{"formula": "Mo₃HgSe₆", "sg": "P6̄m2", "xc": "HSE06 with spin-orbit coupling", "difference between the direct and fundamental band gaps (HSE06+SOC) [eV]": 0.08, "E_g(HSE06) − E_g(HSE06+SOC) [eV]": 0.00}
{"formula": "HgMg₂Se₃", "sg": "Cc", "xc": "HSE06 with spin-orbit coupling", "difference between the direct and fundamental band gaps (HSE06+SOC) [eV]": 0.00, "E_g(HSE06) − E_g(HSE06+SOC) [eV]": 0.11}
{"formula": "PdGeSe", "sg": "Pca2₁", "xc": "HSE06 with spin-orbit coupling", "difference between the direct and fundamental band gaps (HSE06+SOC) [eV]": 0.52, "E_g(HSE06) − E_g(HSE06+SOC) [eV]": 0.03}
{"formula": "SiTe", "sg": "Cmc21", "xc": "HSE06 with spin-orbit coupling", "difference between the direct and fundamental band gaps (HSE06+SOC) [eV]": 0.14, "E_g(HSE06) − E_g(HSE06+SOC) [eV]": 0.07}
{"formula": "TlBi3Te2I6", "sg": "Pc", "xc": "HSE06 with spin-orbit coupling", "difference between the direct and fundamental band gaps (HSE06+SOC) [eV]": 0.01, "E_g(HSE06) − E_g(HSE06+SOC) [eV]": 1.10}